First-principles data

Compound; Symmetry; Theory; Result
La2PdSi3; Fmmm; r2SCAN; "reflectivity for light of wavelength 450 nm 43 %; reflectivity for light of wavelength 550 nm 45 %; reflectivity for light of wavelength 633 nm 47 %; reflectivity for light of wavelength 650 nm 48 %"
NaIr4S8; Cm; r2SCAN; "plasma energy 1.40 eV; rms Fermi velocity ⟨v_F²⟩^(1/2) 2.19 ×10⁵ m/s; bulk resistivity × electron mean free path 60.3 ×10⁻¹⁶ Ω m²; lowest Drude plasma frequency 0.53 eV; highest plasma frequency ωp in any direction 2.14 eV; figure of merit ρλ along the optimal transport axis 27.7 ×10⁻¹⁶ Ω m²"
La2Pd4SnGe3; P-4m2; r2SCAN; "electric field gradient (EFG) Vzz at lanthanum nuclei 4.34 ×10²¹ V/m²; lanthanum electric field gradient (EFG) asymmetry parameter 0.39; magnitude of the La quadrupole coupling constant 21.6 MHz; La NQR frequency ν_NQR (highest line) 4.56 MHz; electric field gradient (EFG) Vzz at tin nuclei -17.0 ×10²¹ V/m²; tin electric field gradient (EFG) asymmetry parameter 0.00"
V2WPt5; Pbam; r2SCAN; V-site μ_spin magnitude (incl. SOC) 1.42 μ_B
Rb2MnBrCl5; I4mm; r²SCAN+U+rVV10; "electric field gradient (EFG) Vzz at rubidium nuclei -0.45 ×10²¹ V/m²; rubidium electric field gradient (EFG) asymmetry parameter 0.39; magnitude of the Rb quadrupole coupling constant 1.45 MHz; Rb NQR frequency ν_NQR (highest line) 0.742 MHz; electric field gradient (EFG) Vzz at manganese nuclei 0.28 ×10²¹ V/m²; manganese electric field gradient (EFG) asymmetry parameter 0.00"
Rh3Cu7; C2/m; r2SCAN; resistivity × MFP, worst axis 14.7 ×10⁻¹⁶ Ω m²
Sr2CdSbP; Cmc2_1; r²SCAN+rVV10; "average QTAIM atomic volume of Sr 20.9 Å^3; average QTAIM atomic volume of Cd 23.7 Å^3; average QTAIM atomic volume of Sb 45.9 Å^3; average QTAIM atomic volume of P 38.3 Å^3"
Ag2ScO4; C2/c; HSE06; calculated VBM–CBM gap 1.46 eV
TiNi4Ga; C2/m; r2SCAN; "electric field gradient (EFG) Vzz at titanium nuclei -1.79 ×10²¹ V/m²; titanium electric field gradient (EFG) asymmetry parameter 0.96; magnitude of the Ti quadrupole coupling constant 10.7 MHz; Ti NQR frequency ν_NQR (highest line) 2.06 MHz; electric field gradient (EFG) Vzz at gallium nuclei -2.61 ×10²¹ V/m²; gallium electric field gradient (EFG) asymmetry parameter 0.33"
K4MnNp3O12; Im-3m; r2SCAN; average electron effective mass 2.50 m0
Cs2MgInSb2; Ibam; r²SCAN+rVV10; "imaginary dielectric function ε2 (interband only) at 3 eV 8.9; imaginary dielectric function ε2 (interband only) at 5 eV 6.0"
Tl2PdICl3; Amm2; r²SCAN+rVV10 shifted to the HSE06 gap; "long-wavelength refractive index 2.13; clamped-ion dielectric permittivity ε(∞) 4.53; refractive index at 589 nm 2.25; birefringence in the long-wavelength limit 0.197; birefringence at a wavelength of 589 nm 0.272; E_onset (direct absorption, α = 1/μm) 2.59 eV"
Ag5TeO4; C2/m; r2SCAN; "n(O 2p) per atom summed over filled states 4.9; barycentre of the filled part of the O 2p band referenced to the Fermi energy -4.56 eV"
Fe5Ni6Zn; Immm; r2SCAN; "C44 110 GPa; C55 113 GPa; C66 115 GPa"
Mg2ScNbO6; R3; r2SCAN; "E_above_hull 21 meV atom⁻¹; atomisation energy per atom 6.29 eV per atom; density 4.28 g/cc"
SrCePuN3; P2_1/m; r²SCAN shifted to the HSE06 gap; "calculated excess of the optical onset over the energy gap 0.02 eV; E_onset (direct absorption, α = 10/μm) 0.98 eV; optical absorption coefficient for vertical transitions at a wavelength of 589 nm 20 per μm; photovoltaic efficiency limit of a 0.5 μm film from direct optical transitions 30.0 %"